Simulation summary

compound; system; theory; remark; work function [eV]
NbSSe; freestanding sheet, uniaxially strained in-plane by -0.75%, normal to a shortest lattice vector; RPBE+SOC; doubtful; 5.51
TaWTe4; freestanding sheet; RPBE; -; 4.77